First-principles data

Compound, Case, Method, Remark, Result
α-cristobalite SiO2(101) with 4.9 F per nm², "ligand transfer F* + Si(CH3)4 → CH3* + SiF(CH3)3, which hands CH3 to a top Si atom (originally bonded to 3 O and 1 F), 1.63 nm² cell", HSE06-D3(BJ)//r²SCAN+rVV10, r2SCAN+rVV10 missed its lab check on barriers, "E_a from the adsorbed state 2.58 eV; E_TS relative to the separated reactants 2.19 eV; reverse barrier from the adsorbed products 2.87 eV; E_a,overall (largest rise from any state to a later one, incl. desorption) 2.58 eV"
Cl-covered Si(001)-2×1 with rebonded SB steps, "reaction GeH2(g) + Cl* → GeH2Cl* (insertion in a surface bond) at a surface Si atom that is rebonded to a step, periodic surface cell, 4.73 nm²", HSE06-D3(BJ)//r²SCAN+rVV10 with a ωB97M-V cluster correction, not checked against measurements, E_a from the adsorbed state 1.37 eV; TS energy vs. separated reactants 0.28 eV; backward reaction barrier 2.07 eV
(0001)-oriented β-Si₃N₄ surface exposing 6.0 Si-H sites/nm² and 6.0 NH sites/nm², "reaction Si-H* + SiMe3(NMe2) → Si-NMe2* + SiHMe3 (SiMe3(NMe2) = (dimethylamino)trimethylsilane), simulation cell cross-section 1.50 nm²", optB88-vdW//r²SCAN+rVV10, r2SCAN+rVV10 missed its lab check on barriers, activation barrier relative to the adsorbed state 2.24 eV; apparent activation energy relative to the separated reactants 1.52 eV
"Si0.5Ge0.5(100)-(2×1), with one H on each dimer atom", "etch step (*Si)2(*SiH)GeH + H2O(g) → (*Si)2GeH(OH) + *SiH2 (H2O breaking the Ge-Si dimer bond), at a site where one Ge atom starts bonded to H at 1.54, Si at 2.40, Si at 2.41, Si at 2.44 Å, 1.22 nm² cell", RPBE//r²SCAN+rVV10, r2SCAN+rVV10 missed its lab check on barriers; one random arrangement of the alloy, "E_a from the adsorbed state 1.48 eV; E_TS relative to the separated reactants 1.57 eV; backward reaction barrier 1.15 eV; E_a,overall (largest rise from any state to a later one) 1.57 eV"